Computed values

When a neutral Ta vacancy in Ta2Nb2Mn in I4/mmm (25-atom cell) is calculated with DFT-r2SCAN, the mean outward shift of the defect site's first shell of neighbours is -0.009 Å and the largest shift of a host atom is 0.170 Å.
When neutral antisite Cu on the Al sublattice (site 2 of 3) in intermetallic CuAl5 in P-6m2 (24-atom supercell) is calculated with DFT-r2SCAN, the mean outward shift of the defect site's first shell of neighbours is -0.026 Å and the largest shift of a host atom is 0.062 Å.
We ran DFT-r2SCAN on a neutral Sb vacancy in La2Sb in P4/nmm (24-atom cell) and found that its mean outward shift of the defect site's first shell of neighbours is 0.022 Å and its largest shift of a host atom is 0.077 Å.
We ran DFT-HSE06 on a neutral Ni monovacancy (4-fold site) in nickel metasilicate in C2/c (40-atom supercell) and found that its mean outward shift of the defect site's first shell of neighbours is 0.202 Å and its largest shift of a host atom is 0.344 Å.
When a neutral Rh vacancy in Ta4Rh3 in P6/mmm (28-atom cell) is calculated with DFT-r2SCAN, the mean outward shift of the defect site's first shell of neighbours is -0.023 Å and the largest shift of a host atom is 0.106 Å.
We ran DFT-PBEsol on a neutral Ge monovacancy (next to 1 Ge and 3 Si) in GeSi in Amm2 (+1.5% biaxial strain in the (10-10) plane, 32-atom supercell) (remark: doubtful: the cell, or its vacuum, may be too small for this result) and found that its mean outward shift of the defect site's first shell of neighbours is 0.451 Å and its largest shift of a host atom is 0.765 Å.
When a neutral Pt monovacancy in platinum palladium fluoride Pt2PdF9 in P321 (36-atom supercell) is calculated with DFT-PBEsol, the mean outward shift of the defect site's first shell of neighbours is 0.178 Å and the largest shift of a host atom is 0.715 Å.
When neutral antisite Li on the Nb sublattice in ferroelectric lithium niobate in R3c (40-atom supercell) is calculated with DFT-r2SCAN, the mean outward shift of the defect site's first shell of neighbours is 0.086 Å and the largest shift of a host atom is 0.186 Å.
We ran DFT-r2SCAN on a neutral La monovacancy in lanthanum vanadium aluminum sulfide La3VAlS7 in P63 (24-atom supercell) (remark: not the ground state) and found that its mean outward shift of the defect site's first shell of neighbours is 0.058 Å and its largest shift of a host atom is 0.207 Å.
When a neutral Sn monovacancy (site 5 of 5) in C3Ge2Sn5 in P3m1 (30-atom supercell) is calculated with DFT-r2SCAN, the mean outward shift of the defect site's first shell of neighbours is -0.126 Å and the largest shift of a host atom is 2.328 Å.
When a neutral Al monovacancy (site 2 of 5) in scandium indium aluminum nitride Sc2InAl5N8 in Pm (32-atom supercell) is calculated with DFT-r2SCAN, the mean outward shift of the defect site's first shell of neighbours is 0.225 Å and the largest shift of a host atom is 0.251 Å.
When a neutral W-on-Ti antisite in W2TiMoS8 in P3m1 (48-atom cell) is calculated with r2SCAN+D3(BJ), the mean outward shift of the defect site's first shell of neighbours is -0.014 Å and the largest shift of a host atom is 0.024 Å.
When a neutral La vacancy in CaLa6Te8 in I4/mmm (30-atom cell) is calculated with DFT-r2SCAN, the mean outward shift of the defect site's first shell of neighbours is -0.019 Å and the largest shift of a host atom is 0.064 Å.
We ran DFT-r2SCAN on neutral antisite Sc on the Al sublattice in intermetallic ScTaAl4 in F-43m (24-atom supercell) and found that its mean outward shift of the defect site's first shell of neighbours is 0.036 Å and its largest shift of a host atom is 0.044 Å.
We ran DFT-r2SCAN on a neutral Pt monovacancy in intermetallic RuPtAgAl in F-43m (32-atom supercell) and found that its mean outward shift of the defect site's first shell of neighbours is -0.147 Å and its largest shift of a host atom is 0.351 Å.
We ran DFT-r2SCAN on a neutral Ta monovacancy in intermetallic Ta2Pd9Zn in P4/mmm (24-atom supercell) and found that its mean outward shift of the defect site's first shell of neighbours is -0.001 Å and its largest shift of a host atom is 0.150 Å.
We ran DFT-r2SCAN on a neutral Se monovacancy in Pb4S3Se in P-1 (32-atom supercell) and found that its mean outward shift of the defect site's first shell of neighbours is -0.103 Å and its largest shift of a host atom is 0.135 Å.
When a neutral F vacancy in Mg2PbF6 in P-31m (27-atom cell) is calculated with DFT-r2SCAN, the mean outward shift of the defect site's first shell of neighbours is 0.145 Å and the largest shift of a host atom is 0.396 Å.
We ran DFT-HSE06 on neutral antisite vanadium on the Ni sublattice in Ni2O7PV in Cm (33-atom supercell) and found that its mean outward shift of the defect site's first shell of neighbours is -0.096 Å and its largest shift of a host atom is 0.833 Å.
We ran DFT-r2SCAN on a neutral Ga monovacancy (site 1 of 2) in indium gallium phosphide In2GaP3 in R3 (24-atom supercell) (remark: doubtful) and found that its mean outward shift of the defect site's first shell of neighbours is -0.047 Å.
We ran DFT-PBEsol on a neutral Sb monovacancy in CdO6Sb2 in P-31m (27-atom supercell) and found that its mean outward shift of the defect site's first shell of neighbours is -0.054 Å and its largest shift of a host atom is 0.313 Å.
We ran DFT-r2SCAN on neutral antisite vanadium on the Cr sublattice in intermetallic V2CrMn in Fm-3m (32-atom supercell) and found that its mean outward shift of the defect site's first shell of neighbours is 0.024 Å and its largest shift of a host atom is 0.024 Å.
When a neutral Al monovacancy (next to 2 Al and 10 Ni) in intermetallic Ni7Al3 in C2/m (30-atom supercell) is calculated with DFT-r2SCAN, the mean outward shift of the defect site's first shell of neighbours is -0.044 Å and the largest shift of a host atom is 0.127 Å.
When a neutral Ba monovacancy in AlBaFSi in P4/nmm (32-atom supercell) is calculated with DFT-r2SCAN, the mean outward shift of the defect site's first shell of neighbours is 0.270 Å and the largest shift of a host atom is 0.270 Å.
We ran DFT-r2SCAN on a neutral Y vacancy (site 2 of 2) in Y2SiMoO8 in C2 (24-atom cell) and found that its mean outward shift of the defect site's first shell of neighbours is 0.091 Å and its largest shift of a host atom is 0.279 Å.
When a neutral Hf monovacancy in intermetallic HfNbMn2 in Fm-3m (32-atom supercell) is calculated with DFT-PBEsol, the mean outward shift of the defect site's first shell of neighbours is -0.037 Å and the largest shift of a host atom is 0.078 Å.
We ran DFT-r2SCAN on a neutral Ir monovacancy in intermetallic Y2Ir3Ga in P63/mmc (36-atom supercell) and found that its mean outward shift of the defect site's first shell of neighbours is 0.005 Å and its largest shift of a host atom is 0.056 Å.
We ran DFT-r2SCAN on a neutral Sc vacancy (site 2 of 2) in Sc3In3Ga2N8 in P2/m (32-atom cell) and found that its mean outward shift of the defect site's first shell of neighbours is 0.191 Å and its largest shift of a host atom is 0.265 Å.
When neutral antisite Al on the Co sublattice in intermetallic CoAl11 in P-3m1 (48-atom supercell) is calculated with DFT-PBEsol, the mean outward shift of the defect site's first shell of neighbours is 0.157 Å and the largest shift of a host atom is 0.168 Å.
We ran DFT-r2SCAN on neutral antisite Tl on the Co sublattice in thallium cobalt trichloride in P63/mmc (30-atom supercell) and found that its mean outward shift of the defect site's first shell of neighbours is 0.147 Å and its largest shift of a host atom is 0.240 Å.
We ran DFT-r2SCAN on a neutral S monovacancy in SSc2Te in P63/mmc (32-atom supercell) and found that its mean outward shift of the defect site's first shell of neighbours is 0.027 Å and its largest shift of a host atom is 0.029 Å.
We ran DFT-r2SCAN on a neutral Ti monovacancy in CsCl-type BeTi (64-atom supercell) and found that its mean outward shift of the defect site's first shell of neighbours is -0.461 Å and its largest shift of a host atom is 0.461 Å.